Within r²SCAN, Ir [Fm-3m] (in biaxial tension in (110), equal strains in the plane, free along its normal) (remark: past the first instability in r2SCAN) is found to have an in-plane normal stress σ_[001] at σ_max (+ for tension) of 51.9 GPa, an in-plane normal stress component orthogonal to [001] at the stress maximum (positive if tensile) of 50.1 GPa, a shortest Ir–Ir bond length at peak stress among bonds present in the unstrained crystal of 2.57 Å and a length of the longest original Ir–Ir bond at the stress maximum of 3.10 Å. Within PBE0-D3(BJ), gaseous Li(tfac) (tfac: trifluoroacetylacetonato) is found to have a distance from the central Li to the ligand O atom of 1.781 Å, an IAO charge on the central Li of 0.88 e and a Bader partial charge on the Li centre of 0.91 e.